Simulation summary

With AM05, we obtain for HfNbC2 in P4/mmm, No. 123 a mean density of states in a window of roughly ±0.2 eV centred on E_F of 0.295 states/eV per atom, a ⟨v_F⟩ of 7.071 10⁵ m/s, a G_H of 215.9 GPa, a VRH-averaged elastic modulus E of 518.9 GPa, an elastic stiffness coefficient c11 of 558.2 GPa and an elastic stiffness coefficient c12 of 193.8 GPa.

Experiment gives NaBr (Fm-3m) a band gap of 7.5 eV (rock-salt, approximate). With PBE+D3, we obtain for rock-salt NaBr in Fm-3m, No. 225 a theoretical minimum vertical band gap of 4.173 eV.

With DFT-PBEsol, we obtain for WTiC2 in Pmm2, No. 25 a volume of 10.4 Å3/atom.

Calculations on VBrCl in Cm (at 1.5 GPa) with PBE+D3(BJ) yield a unit cell dimension a of 5.958 Å, a unit-cell parameter b of 3.644 Å, a lattice constant c of 5.832 Å, a ρ of 4.365 g/cm^3, an average nearest-neighbour interatomic distance of 2.493 Å and a minimum first-shell distance around Cl of 2.458 Å.

With DFT-PBEsol, we obtain for LaRhSi3 in I4mm, No. 107 (+3.6% [100]/[001] shear strain) a mean density of states in a window of roughly ±0.2 eV centred on E_F of 0.351 states/eV per atom, a strain-induced change in total energy of 5.109 meV/atom and a shear stress τ of 2.607 GPa.

Calculations on AuCu3In4 in P3m1, No. 156 with vdW-DF-C09 (remark: doubtful: it includes the strain energy of another functional's geometry) yield an enthalpy of formation of 0.19 eV atom⁻¹.

With DFT-PBEsol, we obtain for Ba2HfTiSe6 in P-3m1, No. 164 (+3% strain along the [0001] axis, no transverse cell relaxation) an average nearest-neighbour interatomic distance of 2.769 Å, a minimum first-shell distance around Ba of 3.509 Å and a longest Ba bond length in the first coordination shell of 3.851 Å.

Calculations on GaAl2BAs4 in Pmm2, No. 25 with DFT-PBEsol yield an enthalpy of formation of -0.16 eV atom⁻¹.